When TiN (space group Fm3̄m, No. 225) (stretched along [111] with all other stress components relaxed to a constant 4 GPa hydrostatic pressure, stress and strain in excess of their hydrostatic values) is calculated with DFT-PBEsol (remark: past the first instability in r2SCAN), the true tensile stress (at 32.5% tensile strain) is 106.2 GPa, the true tensile stress (at 35% tensile strain) is 109.7 GPa, the true tensile stress (at 37.5% tensile strain) is 112.5 GPa, the true tensile stress (at 40% tensile strain) is 114.2 GPa, the true tensile stress (at 42.5% tensile strain) is 114.7 GPa and the true tensile stress (at 45% tensile strain) is 113.5 GPa.

We ran r2SCAN + T-matrix and Boltzmann transport on Si-site Pb in 4H-SiC (space group P6₃mc, No. 186) (4H polytype, Si(h) site, q = 0, defect concentration 1×10²⁰ cm⁻³) (remark: this method missed its lab check) and found that its mean phonon-defect scattering rate from the force-constant change alone (2 THz) is 0.032 ns⁻¹, its mean phonon-defect scattering rate from the force-constant change alone (3 THz) is 0.20 ns⁻¹, its mean phonon-defect scattering rate from the force-constant change alone (4 THz) is 0.88 ns⁻¹, its mean phonon-defect scattering rate from the force-constant change alone (6 THz) is 12 ns⁻¹, its mean phonon-defect scattering rate from the force-constant change alone (8 THz) is 93 ns⁻¹ and its mean phonon-defect scattering rate from the force-constant change alone (12 THz) is 35 ns⁻¹.

When an unsupported (111) film with a thickness of 4.03 nm, made of Ag (space group Fm3̄m, No. 225) (17 monolayers) is calculated with DFT-r2SCAN, the density of states at the Fermi level is 0.267 states/(eV atom).

When an In atom (bonded to 5 O; 3.13 Å from the defect) at interstitial H (charge +1; as a hydroxyl; nearest metals Zn at 2.4 Å, Zn at 2.5 Å, Zn at 2.6 Å, In at 2.7 Å and Zn at 2.8 Å) in amorphous indium-zinc oxide (1:3 In:Zn) is calculated with DFT-r2SCAN (remark: such values missed their lab check, which had only other elements; a learned potential made the glass; includes a lasting rearrangement of the glass), the quadrupole coupling C_Q of ¹¹⁵In is 97 MHz and the field-gradient asymmetry η is 0.46.